Calculated properties

We ran ωB97M-V/SMD//B3LYP-D4 on the second transition state (TS2) for breaking the Si-N bond of the Si3N4 model cluster Si(NH2)2(OH)-NHSiH3 with HF in water (6 further explicit waters, etchant at 1 mol/L, associative path; at this point: H transfer) and found that its WBI(Si–N_leaving) is 0.75, its intrinsic atomic orbital (IAO) charge on the Si center is 1.76 e and its IAO atomic charge on the departing N atom is -1.18 e.

When a C atom (bonded to O and Cr; one of 3 alike) of intact adsorbed Cr(CO)6 on bare Ru(0001) (coverage 0.99 per nm²) is calculated with r2SCAN on r2SCAN+rVV10 geometries (remark: at best metastable, as a reacted form is lower), the ground-state Bader charge of C is 0.98 e, the net Bader charge of the core-ionized carbon atom, core-hole charge included is 0.35 e and the Bader electron gain ΔN of the adsorbate in response to core ionization (overestimates the transferred charge) is 0.92.

We ran r2SCAN on HSE06 geometries on Zr on Hf's site next to a vacancy of O in monoclinic HfO2 (space group P21/c) (charge -1, spin 1/2, on the O site with 4 Hf at a mean 2.20 Å, about C1 symmetry, nucleus: Zr with 6 O at 2.12 to 2.28 Å, part of the defect and with the most spin) (remark: hardly checked against measurements for such a metal; much of the isotropic part may be the PAW potential's error; the isotropic part is numerically unsure by about 3 MHz; the orbital term is left out, and may be large; the isotropic part lacks core polarization; in a test radical the isotropic part was over 25% off the all-electron value) and found that its isotropic ⁹¹Zr HFCC is 30.8 MHz.

We ran DFT-r2SCAN on tetragonal (P42/nmc) ZrO2 co-doped with 3.12 at.% Sr and 3.12 at.% Mo (cation basis) (fully relaxed, single Zr30SrMoO64 SQS) (remark: the same calculation in r2SCAN+rVV10 missed its lab check) and found that its ΔE relative to the polar Pca2_1 phase is 2.2 meV per formula unit.

When the reaction Zn* + SMe2(g) → Zn(SMe2)* at a top Zn atom (originally bonded to 4 Cl) on exposed (100) plane of delta-phase ZnCl2 (1.82 nm² supercell) is calculated with r2SCAN+rVV10 (remark: not checked against measurements), the energy change on ligand uptake is -0.74 eV.

We ran DFT-PBEsol on Ca5O13Zr4 (space group Cmc2_1, #36) (remark: not checked against measurements) and found that its static k value (at 0 K) is 29.7.

We ran HSE06 on r2SCAN geometries on an O atom (bonded to 2 In, 1 Ga and 1 Zn; 3.37 Å from the defect) at an O vacancy with one H 2.6 Å away (charge -1; as H on metal; the missing O was bonded to 2 In and 2 Zn; the metals nearest to the vacant site are In at 1.6 Å, In at 1.9 Å, Zn at 2.6 Å, Zn at 2.7 Å and Zn at 2.9 Å) in a-In–Ga–Zn–O with cation ratio In:Ga:Zn = 5:1:6 (remark: such values missed their lab check; a learned potential made the glass; it may ionize in a larger cell; metals trap two of the electrons, and in HSE06 such forms are almost never as stable as charge +1) and found that its oxygen-17 quadrupolar coupling C_Q is 3.68 MHz.

We ran DFT-PBEsol on one adsorbed N atom on an Al(110) substrate (remark: the same calculation in r2SCAN+rVV10 missed its lab check on barriers) and found that its Ea for hopping along the fast-diffusion direction is 0.673 eV.

When N diffusion along the Σ7 (321)[-111] symmetric tilt grain boundary in bcc Mo is calculated with RPBE (remark: the same calculation in r2SCAN missed its lab check), the energy of the segregated solute minus that at its most stable site in bulk Mo is -1.59 eV.

When the Ti interstitial (Ti_{i}) in N5Ta4 (space group I4/m, #87) is calculated with optB86b-vdW on r2SCAN geometries (remark: not checked against measurements), the dissolution energy of Ti, referenced to bulk Ti is -1.37 eV.

When substitutional Ga on an Hf site near the amorphous HfO2/amorphous InGaZnO4 interface (z = 0.6 Å into a-HfO2 (z = 0 at interface 2), bonding neighbors: 8 O) is calculated with DFT-r2SCAN (remark: one site in one model; shallow levels aren't counted), the stable charge state at the VBM of amorphous InGaZnO4 is 1 e and the q at EF = E_CBM of amorphous InGaZnO4 is -1 e.

We ran DFT-HSE06 on Zr-site Pt (PtZr) in monoclinic zirconia (space group P2_1/c, #14) (charge -1, spin 1/2, about C1 symmetry, nucleus: Zr with 7 O at 1.99 to 2.32 Å, 3.97 Å from the atom with the most spin) (remark: hardly checked against measurements for such a metal; this charge is never the stable one; the isotropic part is numerically unsure by about 3 MHz; the isotropic part lacks core polarization) and found that its isotropic ⁹¹Zr HFCC is -4.59 MHz.

We ran one-shot HSE06 on r2SCAN+rVV10 orbitals and geometries on a free-standing (001) slab of monoclinic (P21/c) ZrO2 with 6 cation layers (unpassivated slab, 2×1 in-plane supercell, 1 Si in place of Zr per 54 Å², dopants in the second cation plane) (remark: not checked against measurements) and found that its silicon doping energy ΔE for film + SiO2 (α-cristobalite) → doped film + ZrO2 (monoclinic) is 0.985 eV per Si.

When the etch step (*C)3Si• + PF5(g) → (*C)3SiF + PF4(g) (the dangling bond taking F from PF5) on 4H-SiC(0001), with one H on each top Si atom (0.98 nm² cell) is calculated with HSE06-D3(BJ)//r2SCAN+rVV10 (remark: this method missed its lab check on barriers; on the hexagonally stacked one of this polytype's two terraces; semilocal DFT tends to lower or remove radicals' barriers), the intrinsic activation barrier (referenced to the adsorbed reactants) is 0.84 eV, the TS energy relative to isolated reactants is 0.58 eV, the Ea,rev (from adsorbed products) is 1.91 eV and the overall activation barrier including desorption (largest uphill energy difference from any state to a later one) is 0.84 eV.

We ran harmonic transition-state theory on r2SCAN+rVV10//rev-vdW-DF2 on the reaction CH3CH2CH2* → CH3CHCH2* + H* on Mo/Si-terminated tetragonal MoSi2(110) (remark: the same calculation in rev-vdW-DF2 missed its lab check on barriers) and found that its log₁₀ of the forward rate constant kf (s⁻¹) at 200 °C is 3.3, its log₁₀ of the forward rate constant kf (s⁻¹) at 300 °C is 5.2, its log₁₀ of the forward rate constant kf (s⁻¹) at 400 °C is 6.5 and its lg(k_rev/s⁻¹) at 300 °C, site-normalised, unit coverages is 2.7.

When the formation of B(CH2)(CH3)2 and CH4 from B(CH3)3 and CH3 via gas-phase abstraction is calculated with transition-state theory with Eckart tunneling on CCSD(T)//ωB97X-D3(BJ) (remark: this method's rates of abstraction were about tenfold off measurements), the log10 k at 100 °C (high-pressure limit, k in cm³ molecule⁻¹ s⁻¹) is -18.1, the log10 k at 200 °C (high-pressure limit, k in cm³ molecule⁻¹ s⁻¹) is -17.1, the log10 k at 300 °C (high-pressure limit, k in cm³ molecule⁻¹ s⁻¹) is -16.3 and the log10 k at 400 °C (high-pressure limit, k in cm³ molecule⁻¹ s⁻¹) is -15.7.